Computed values

At the rev-vdW-DF2 level, Zn(C2H5)(ads) on Rh(111) shows a d_min(Zn–Rh), adsorbate Zn to surface Rh of 2.59 Å, a zinc–carbon bond length in the adsorbate of 1.98 Å, a carbon–hydrogen bond length in the adsorbate of 1.10 Å and an adsorbate C–C bond length of 1.53 Å.